DFT results

r²SCAN+rVV10 run on NH2-terminated GaN(0001) with NH3 replacing NH2 on one in four of the top Ga atoms, surface N atom (bonded to 4 Ga; 2.6 Å below the surface's top heavy atom; one of 12 alike) (remark: the slab has an unscreened polarization field) finished: minimum bond distance r_min(N–Ga) = 1.92 angstrom, length of the longest nitrogen–gallium bond = 1.95 angstrom